Computed values

compound; case; theory; remark; thermodynamic charge-state transition energy (+2/+1) measured from the valence band top of 4H-SiC [eV]; thermodynamic charge-state transition energy (+1/0) measured from the valence band top of 4H-SiC [eV]
interstitial C near the interfaces of SiO2 on 4H-SiC(0001) and (000-1); 2.2 Å deep in a-SiO2 on C-face 4H-SiC (000-1), interface 2, bonded to 2 O and 1 Si in charge state +2, to 1 O and 2 Si in charge state -2; r2SCAN; "one site in one model; a metastable level in HSE06; includes a wider rearrangement of the stack; the same calculation in HSE06 missed its lab check"; 0.15; 0.37